Co3RhSb8 in P1 | PET-OMat-S (machine-learned potential) | transverse speed of sound in a polycrystal 2.573 km/s | elastic Debye temperature 309.1 K
Sc5N4 in R-3m, neutral scandium vacancy defect (VSc) (site 3 of 3), calculated in a cell of 36 atoms | AM05 | density of states within about 0.4 eV of the Fermi level 0.245 states/eV per atom
Rb2PdH4 in P42/mnm, (100)-oriented surface, 5.8 Å slab | HSE | distance between the film's outermost nuclei 4.832 Å | shortest distance between two atoms 1.635 Å
TiVO4 in Imm2, (010)-oriented surface, 7.5 Å slab | HSE | net magnetic moment 0.17 μB per atom
PtNiF2 in R-3m, (11-20)-oriented surface, 7.0 Å slab | PBEsol+SOC (remark: doubtful) | work function 5.13 eV
RhSn2 in I4/mcm, palladium substituting for rhodium (PdRh), substitution level 1/8 | r2SCAN+SOC | density of states within about 0.4 eV of the Fermi level 0.350 states/eV per atom
Mn3Al9Si in P63/mmc | PBEsol+SOC (remark: doubtful: the moment doesn't fit the electron count, so bands are partly filled on this k-mesh) | largest spin moment on one atom 1.160 μB | largest orbital moment on one atom, in size 0.014 μB
TiTaGe in I4/mmm, (001)-oriented surface, 21.2 Å slab | r2SCAN+SOC | work function 3.61 eV
W3MoSe2Te6 in P-6m2, neutral selenium antisite on the tellurium site (SeTe) (site 1 of 3), calculated in a cell of 36 atoms | HSE | calculated widest gap near the Fermi level 0.771 eV | calculated gap between filled and empty levels 0.771 eV
La3BiO in R-3m, germanium substituting for bismuth (GeBi), substitution level 1/7 | GGA-PBEsol | density of states within about 0.4 eV of the Fermi level 1.006 states/eV per atom
ScPb2BiO6 in P21/c | r2SCAN+rVV10 | volume 13.9 Å³ per atom
Mg2InCr3S8 in R-3m, vanadium substituting for chromium, substitution level 1/6 | GGA-PBEsol (remark: not the ground state) | net spin moment of the cell 17 μB | largest spin moment on one atom 2.795 μB